DFT results

We ran DFT-r2SCAN on MnInCrS₄ (Imma) and found that its shear modulus is 33.1 GPa, its Young's modulus is 87.2 GPa, its Poisson ratio is 0.32, its density is 4.10 g/cm³, its hydrostatic bulk modulus is 79.3 GPa and its universal anisotropy index is 0.48. When CsSb2S4 (P-1) is calculated with r²SCAN+rVV10, the shear modulus is 12.6 GPa, the Young's modulus is 31.8 GPa, the Poisson ratio is 0.26, the density is 4.25 g/cm³, the hydrostatic bulk modulus is 19.4 GPa and the universal anisotropy index is 2.3. We ran DFT-r2SCAN on CaBiTi(PO₄)₃ (R3c) and found that its shear modulus is 36.0 GPa, its Young's modulus is 96.2 GPa, its Poisson ratio is 0.34, its density is 4.04 g/cm³, its hydrostatic bulk modulus is 96.5 GPa and its universal anisotropy index is 1.4. We ran DFT-r2SCAN on Mn₄Cu₂Ga₂N (P4/mmm) and found that its shear modulus is 58.1 GPa, its Young's modulus is 146 GPa, its Poisson ratio is 0.26, its density is 7.22 g/cm³, its hydrostatic bulk modulus is 101 GPa and its universal anisotropy index is 0.13. We ran DFT-r2SCAN on ZrNb3Mn8 (Cm) and found that its shear modulus is 89.5 GPa, its Young's modulus is 206 GPa, its Poisson ratio is 0.15, its density is 7.39 g/cm³, its hydrostatic bulk modulus is 98.1 GPa and its universal anisotropy index is 0.06. We ran DFT-r2SCAN on HfNbGe (I4/mmm) and found that its shear modulus is 68.8 GPa, its Young's modulus is 180 GPa, its Poisson ratio is 0.31, its density is 10.4 g/cm³, its hydrostatic bulk modulus is 156 GPa and its universal anisotropy index is 3.4. When Ti3Ta2C4 (C2/m) is calculated with DFT-r2SCAN, the shear modulus is 155 GPa, the Young's modulus is 381 GPa, the Poisson ratio is 0.23, the density is 8.84 g/cm³, the hydrostatic bulk modulus is 233 GPa and the universal anisotropy index is 0.14. When Zr2Zn (Cmcm) is calculated with DFT-r2SCAN, the shear modulus is 37.6 GPa, the Young's modulus is 100 GPa, the Poisson ratio is 0.33, the density is 6.86 g/cm³, the hydrostatic bulk modulus is 99.8 GPa and the universal anisotropy index is 1.2. We ran DFT-r2SCAN on Y₄ScAg₅ (P4/mmm) and found that its shear modulus is 30.8 GPa, its Young's modulus is 81.2 GPa, its Poisson ratio is 0.32, its density is 6.78 g/cm³, its hydrostatic bulk modulus is 75.0 GPa and its universal anisotropy index is 0.16. When Y3Ni2In4 (P-6) is calculated with DFT-r2SCAN, the shear modulus is 45.2 GPa, the Young's modulus is 115 GPa, the Poisson ratio is 0.27, the density is 7.20 g/cm³, the hydrostatic bulk modulus is 82.1 GPa and the universal anisotropy index is 1.3. We ran DFT-r2SCAN on Zr₈Ga₄CN₃ (P-3m1) and found that its shear modulus is 97.3 GPa, its Young's modulus is 240 GPa, its Poisson ratio is 0.23, its density is 6.76 g/cm³, its hydrostatic bulk modulus is 150 GPa and its universal anisotropy index is 0.05. When Ag2CdSnS4 (orthorhombic, Cmc21) is measured, the density is 4.9521 g/cm³ (X-ray density). When Ag₂CdSnS₄ (Pc) is calculated with r²SCAN+rVV10, the shear modulus is 12.6 GPa, the Young's modulus is 35.3 GPa, the Poisson ratio is 0.40, the density is 4.93 g/cm³, the hydrostatic bulk modulus is 59.0 GPa and the universal anisotropy index is 0.31.